{"compound": "hydroxylated (-111) surface of monoclinic HfO2 with 2.3 terminal OH/nm² and 2.3 bridging OH/nm²", "system": "band of the rock of CH3 bonded to C (mixed with the twist of CH2 bonded to Al and C; wag of CH2 bonded to Al and C; the lower in wavenumber of 2 such; 4 modes per cell) at the reacting site after the step O-H* + AlEt3 → O-AlEt2* + C2H6, A_cell = 1.3 nm²", "method": "r2SCAN+rVV10", "remark": "such values missed their lab check in r2SCAN+rVV10; the product may have lower forms", "mean harmonic wavenumber weighted by IR intensity [cm⁻¹]": 944, "harmonic wavenumber ν̃ of the deuterated analogue (D instead of H) [cm⁻¹]": 697}
{"compound": "(101)-oriented alpha-cristobalite SiO2 with 4.9 Q3 Si-OH surface sites per nm²", "system": "band of the O-H stretch of hydrogen-bonded OH bonded to Si (the lower in wavenumber of 2 such; one mode per cell) at the reacting site after the step Mg-O-H* + Hf(NMe2)4 → Mg-O-Hf(NMe2)3* + HNMe2 (earlier: MgCp2 binds at O-H and loses Cp as CpH, then H2O replaces the grafted group's Cp with OH, releasing CpH), A_cell = 1.6 nm²", "method": "r2SCAN+rVV10", "remark": "such values missed their lab check in r2SCAN+rVV10; the product may have lower forms", "wave number (harmonic) [cm⁻¹]": 2782, "harmonic wavenumber ν̃ of the deuterated analogue (D instead of H) [cm⁻¹]": 2040}
{"compound": "otherwise H-covered Si(110)", "system": "band of the bend of SiH bonded to three Si (4 modes per cell) at the reacting site after the step PH3(g) → PH2* + H* (at two bonded surface atoms (bare Ge and bare Ge)), 1.3 nm² cell", "method": "PBEsol", "remark": "the product may have lower forms", "mean harmonic wavenumber weighted by IR intensity [cm⁻¹]": 589}
{"compound": "zinc-blende InP", "space_group": "F-43m", "system": "Mg on In's site next to Si on In's site, charge 0, Cs symmetry, local vibrational mode: the 3rd highest of 12 found about its light atoms", "method": "PBEsol at r2SCAN's lattice", "remark": "further local modes may be missing", "vibrational wavenumber in the harmonic approximation using a cell with 64 sites and a single k point [cm⁻¹]": 392}
{"compound": "bare Mo(110)", "system": "band of the symmetric C-H stretch of CH3 bonded to O (one mode per cell) at the reacting site before the step OMe* → O* + CH3* (earlier: OMe is adsorbed alone), 1.1 nm² cell", "method": "rev-vdW-DF2", "remark": "such values missed their lab check in r2SCAN+rVV10", "wave number (harmonic) [cm⁻¹]": 2925}
{"compound": "β-Si3N4(0001) (NH2: 6.0 nm⁻², NH: 6.0 nm⁻²)", "system": "band of the antisymmetric Si-N stretch of NH bonded to two Si (the higher in wavenumber of 2 such; one mode per cell) at the reacting site after the step N-H* + Si(nPr)Cl3 → N-Si(nPr)Cl2* + HCl, A_cell = 1.5 nm²", "method": "PBEsol", "remark": "such values missed their lab check in r2SCAN+rVV10; the product may have lower forms", "wave number (harmonic) [cm⁻¹]": 993}
{"compound": "Ru(0001) (clean)", "system": "band of the scissor of CH2 bonded to C and three Ru (2 modes per cell) at the reacting site after the step ZnEt* → Zn* + Et* (earlier: ZnEt2 dissociates at its bond to Et), A_cell = 1.0 nm²", "method": "rev-vdW-DF2", "remark": "such values missed their lab check in r2SCAN+rVV10; the product may have lower forms", "mean harmonic wavenumber weighted by IR intensity [cm⁻¹]": 1152}
{"compound": "cubic yttrium oxide", "system": "silicon substitutional on yttrium next to a nitrogen substitutional on oxygen, charge +4, C1 symmetry, local vibrational mode: the 6th highest of 6, shared by the defect's N and Si", "method": "r2SCAN", "remark": "its lab check passed, but had no case like this", "wave number within the harmonic approximation [cm⁻¹]": 667, "harmonic vibrational frequency with silicon-30 substituted for the defect's silicon-28 atom [cm⁻¹]": 663, "harmonic wavenumber after ¹⁴N → ¹⁵N isotopic substitution at the defect N atom [cm⁻¹]": 658, "harmonic vibrational frequency with ¹⁸O substituted for ¹⁶O at an O site 1.48 Å from the defect N atom [cm⁻¹]": 660}
{"compound": "a-InGaZnO4 (6.9 OH/nm²)", "system": "band of the bend of OH bonded to Mo (mixed with the torsion of OH bonded to Mo; one mode per cell) at the reacting site after the step O-MoO2Cl* + H2O → O-MoO2(OH)* + HCl (earlier: MoO2Cl2 binds at O-H and loses Cl as HCl), A_cell = 1.2 nm²", "method": "PBEsol", "remark": "such values missed their lab check in r2SCAN+rVV10; one small patch, and a learned potential made the glass; the product may have lower forms", "wave number (harmonic) [cm⁻¹]": 1180}
{"compound": "4H-SiC(0001), with one H on each top Si atom", "system": "band of the antisymmetric deformation of CH3 bonded to N (mixed with the umbrella of CH3 bonded to N; 12 modes per cell) at the reacting site after the step Si-H* + Hf(NMe2)4 → Si-Hf(NMe2)3* + HNMe2, 1.0 nm² cell", "method": "r2SCAN+rVV10", "remark": "the product may have lower forms", "mean harmonic wavenumber weighted by IR intensity [cm⁻¹]": 1475, "harmonic wavenumber ν̃ of the deuterated analogue (D instead of H) [cm⁻¹]": 1061}
{"compound": "dimerized Ge(100)-(2×1) slab with one Ge–OH and one Ge–H bond per dimer (all Ge–OH on the same side of the row)", "system": "band of the rock of CH3 bonded to C (mixed with the rock of CH2 bonded to C and N; the lower in wavenumber of 2 such; one mode per cell) at the reacting site after the step O-H* + Hf(NEtMe)4 → O-Hf(NEtMe)3* + HNEtMe, A_cell = 1.3 nm²", "method": "rev-vdW-DF2", "remark": "the product may have lower forms", "wave number (harmonic) [cm⁻¹]": 792}
{"compound": "AlN(10-10) with all Al on-top sites singly occupied by OH and all N on-top sites by H", "system": "band of the bend of OH bonded to Al (the lower in wavenumber of 2 such; one mode per cell) at the reacting site after the step O-H* + MoO2Cl2 → O-MoO2Cl* + HCl, A_cell = 0.9 nm²", "method": "rev-vdW-DF2", "remark": "the product may have lower forms", "wave number (harmonic) [cm⁻¹]": 675}